Simulation summary

DFT (r2SCAN) gives Co6Ni3Ir (P21/m) a Bader partial charge averaged over Co sites of 0.18 e, a Bader partial charge averaged over Ni sites of -0.11 e and a Bader partial charge averaged over Ir sites of -0.73 e.